DFT results

When amorphous SiO2 with one added Fe atom (charge q = +2, EF − E_VBM = Eg/2, mean of the per-cell minimum-energy sites) is calculated with PBEsol on r²SCAN geometries (remark: not checked against measurements; a learned potential made the glass), the solution energy referenced to bulk Fe is 4.30 eV and the E_sol (ref. free Fe atom) is -1.35 eV. We ran ωB97X-D3(BJ) on the transition state of the gas-phase protolysis NiCp2 + N2H4 → Ni(NH2NH)Cp + CpH (singlet-state reaction) and found that its breaking nickel–carbon bond distance is 2.17 angstrom, its Mayer bond order of the breaking Ni–C bond is 0.88, its breaking hydrogen–nitrogen bond distance is 1.50 angstrom, its Mayer bond order of the breaking H–N bond is 0.24, its interatomic distance R(Ni-N) of the incipient bond is 1.86 angstrom and its Ni–N Mayer bond order (forming bond) is 0.85. We ran DD-PBE0 on F on O's site in amorphous InGaZnO4 of low density (5.53 g/cm³) (at an O site originally bonded to Zn at 1.84 Å, Zn at 1.87 Å, In at 2.11 Å) (remark: a learned potential made the glass; not checked against measurements; one site in one model; may include the glass's own relaxation; the ion has left its site, so it's more like an interstitial near a neutral vacancy; includes a lasting rearrangement of the glass) and found that its trap depth Ec − Et (−/+) is -0.15 eV. When the reaction [C2H3O2]* + Ru(EtCp)2 → EtCp* + [C2H3O2]Ru(EtCp) (Ru(EtCp)2 = bis(ethylcyclopentadienyl)ruthenium) at a full inhibitor layer of acetic acid (bound by AcOH + OH* → C2H3O2* + H2O; 3.4 per nm²), less one molecule per cell, on amorphous SiO2 with 4.1 OH per 100 Å² of surface (10 Pa gas pressure, 1.45 nm² cell) is calculated with transition-state theory on r²SCAN+rVV10 (remark: not checked against measurements; from a constrained structure, not a true saddle; one patch of a glass that a learned potential made; the slab has a lower form; with estimated vibrations), the log₁₀ of the net reaction rate per surface site (s⁻¹) at 150 °C, side reactions ignored is -30.9, the log₁₀ of the net reaction rate per surface site (s⁻¹) at 250 °C, side reactions ignored is -25.6 and the log₁₀ of the net reaction rate per surface site (s⁻¹) at 350 °C, side reactions ignored is -22.0.